Experimentally, PbTe (Fm-3m) has a formation enthalpy of -70.3 kJ/mol. According to HSE06+D3, rock-salt lead telluride has an energy of formation of -0.44 eV/atom.

At the r2SCAN meta-GGA level, HfAl4C4 in P-3m1 shows a density of 5.29 g/cm³, an energy above competing phases of 12 meV/atom, a cohesive energy of 6.09 eV/atom and a states at Fermi level of 0.12 per eV per atom.